BaAg₂ in P6/mmm, hexagonal by DFT (PBEsol) -> incompressibility 39 GPa
Nb₁₅Ru in Pm3̄m, cubic by r2SCAN+D3(BJ) -> mean density of states in a window of roughly ±0.4 eV centred on E_F 1.169 states/eV per atom
CuNiO₂ in C2/m, monoclinic, (100) face, slab thickness = 12.1 Å by r2SCAN+SOC (remark: doubtful) -> total magnetic moment per atom 0.60 μB/atom
Hf2Ti4NbN7 in I4mm, Zr substituting for Ti (site 4 of 4), 12.5% Zr by r2SCAN+SOC -> mean density of states in a window of roughly ±0.4 eV centred on E_F 0.388 states/eV per atom
Zr₄Cd₂O in P1̄, triclinic by LDA (VWN) -> mean density of states in a window of roughly ±0.4 eV centred on E_F 0.837 states/eV per atom
Zr2MoO6 in C2/m by DFT (r2SCAN) -> lattice constant a 15.52 Å, unit cell dimension b 3.326 Å, cell parameter along the c axis 4.084 Å, ρ_calc 6.104 g/cm3, average distance from each atom to its closest neighbor 2.074 Å, β angle of the conventional unit cell 104.9 °
RuSeTe in P2₁/c, monoclinic by DFT (r2SCAN) -> orientationally averaged effective hole mass (harmonic average) 0.538 m0
Ag₃AsS₄ in Pmn2₁, orthorhombic, point defect Br_S (site 1 of 3), on 1 of 16 sublattice sites by DFT-LDA -> total spin magnetic moment of the cell 0.926 μB, max. atomic spin moment m_s 0.186 μB